| formula | space group | functional | minimum optical phonon frequency ω_min at the Γ point (imaginary modes negative) [cm-1] |
|---|---|---|---|
| AuPb | P63/mmc | optB88-vdW | 55.00 |